Computed values

Compound  Symmetry  System  Theory  Mean radial displacement of the defect's first coordination shell (positive outward) [Å]  Maximum host-atom displacement Δr_max [Å]
Sc2PdAg  Fm-3m  Vac_Pd^{0}, 32-atom simulation cell  r2SCAN  -0.022  0.035
In4Ga2Te3Se3  P3m1  Vac_Se^{0} (site 3 of 3), 36-atom simulation cell  r2SCAN+D3(BJ)  -0.360  0.360
NaY2AgSe4  P2/m  Ag_Se^{0} (next to 1 Ag, 2 Na and 3 Y), 32-atom simulation cell  r2SCAN  0.091  0.153
BaCa2LaAg4  R-3m  Ca_La^{0}, 32-atom simulation cell  r2SCAN  -0.003  0.035